DFT results

ordered InTe₀.₅S₀.₅ [Fmmm], +1.6% uniaxial strain along [001] by r2SCAN -> elastic strain energy 0.749 meV atom⁻¹, uniaxial stress (+ tensile, − compressive) 0.504 GPa
AgAu₂Sn [Pmm2], +2.4% uniaxial strain along [010] by LDA (remark: doubtful: the k-mesh, or the interpolation on it, may be too coarse) -> elastic strain energy 2.297 meV atom⁻¹, uniaxial stress (+ tensile, − compressive) 1.135 GPa
In₃AsSb₂ [I4̄m2], +1.5% biaxial strain in the (100) plane by PBEsol -> elastic strain energy 3.870 meV atom⁻¹, average in-plane normal stress (+ tensile, − compressive) 1.287 GPa
cubic CoSe2 [Pa-3], +2% uniaxial strain along [111] by PET-MAD-S 1.6 (machine-learned potential) -> elastic strain energy 2.664 meV atom⁻¹, uniaxial stress (+ tensile, − compressive) 2.613 GPa
CaAuAs [P6₃/mmc], -1% biaxial strain in the (10-10) plane by vdW-DF-cx -> elastic strain energy 1.483 meV atom⁻¹, average in-plane normal stress (+ tensile, − compressive) -1.106 GPa
Ti₇C₃N₄ [I4mm], +3% biaxial strain in the (001) plane by GFN1-xTB (tight binding) -> elastic strain energy 22.83 meV atom⁻¹, average in-plane normal stress (+ tensile, − compressive) 11.41 GPa
NiO [P42/mmc], +2% uniaxial strain along [100], other dimensions held by r2SCAN -> elastic strain energy 3.886 meV atom⁻¹, uniaxial stress (+ tensile, − compressive) 6.267 GPa
cubic Bi₂Sn₂O₇, +4.5% biaxial strain in the (001) plane by PBEsol -> elastic strain energy 45.25 meV atom⁻¹, average in-plane normal stress (+ tensile, − compressive) 11.54 GPa
beta-Si₃N₄ [P6₃/m], +1% uniaxial strain along [0001], other dimensions held by PBE -> elastic strain energy 1.624 meV atom⁻¹, uniaxial stress (+ tensile, − compressive) 5.074 GPa
O2-LiCoO₂, -2.25% biaxial strain in the (0001) plane, other dimensions held by PBEsol -> elastic strain energy 13.03 meV atom⁻¹, average in-plane normal stress (+ tensile, − compressive) -11.48 GPa
CuInF4 [C2/m], -0.8% biaxial strain in the (001) plane by PBEsol -> elastic strain energy 0.640 meV atom⁻¹, average in-plane normal stress (+ tensile, − compressive) -0.426 GPa
ordered AlP₀.₅As₀.₅ [R3m], +1.2% biaxial strain in the (0001) plane by PBEsol -> elastic strain energy 3.284 meV atom⁻¹, average in-plane normal stress (+ tensile, − compressive) 2.003 GPa